First-principles data

DFT-HSE06 predicts that Li substituting for Ag (10-fold site) in SrAg8Ga4 (space group P-1) (1 in 16) has an average DOS within approximately ±0.4 eV of the Fermi level of 0.263 states/eV per atom.
DFT-r2SCAN predicts that Zn on the Al site in tetragonal TiAlN2 (space group I-42d) (sublattice concentration 1/8) has an average DOS within approximately ±0.4 eV of the Fermi level of 0.469 states/eV per atom.
DFT-r2SCAN gives Mn substituting for Si in Fe5B2Si (space group I4/mcm) (1 in 4) an average DOS within approximately ±0.4 eV of the Fermi level of 0.523 states/eV per atom, a spin polarization near the Fermi level of -29.99 %, a net spin magnetization integrated over the cell of 48.69 Bohr magnetons and a maximum local spin moment of 3.296 Bohr magnetons.
MGGAC predicts that Pb on the Ru site (site 1 of 2) in orthorhombic Ru2Si (space group Pnma) (Pb doping level: 12.5%) has an average DOS within approximately ±0.4 eV of the Fermi level of 0.574 states/eV per atom.
r²SCAN-L predicts that Pb on the Ge site (next to 6 Pd and 3 Ti) in hexagonal TiPdGe (space group P-62m) (Pb doping level: 11.1%) (remark: doubtful: the average over energy may be far from the value at the Fermi level itself, and can even change the other way) has an average DOS within approximately ±0.4 eV of the Fermi level of 0.639 states/eV per atom.
DFT-PBEsol gives neutral O in an interstitial position in trigonal YAlSi (space group P31m) (27-site supercell) an average DOS within approximately ±0.4 eV of the Fermi level of 0.392 states/eV per atom.
DFT-PBEsol predicts that Mn4Fe2Pd2Co3Ni (space group I4mm) has an average DOS within approximately ±0.4 eV of the Fermi level of 0.852 states/eV per atom, a spin polarization near the Fermi level of 0.26 %, a maximum local spin moment of 3.512 Bohr magnetons and an energy of mixing ΔE_mix (reference states: Mn2FePdNi2 and Mn2FePdCo2, both in space group P4mm) of -3.381 meV/atom.
DFT-HSE06 predicts that a neutral Ru-site vacancy (next to 2 Ir and 10 Ru) in hexagonal Ru5Ir (space group P-62m) (36-site supercell) has an average DOS within approximately ±0.4 eV of the Fermi level of 0.679 states/eV per atom.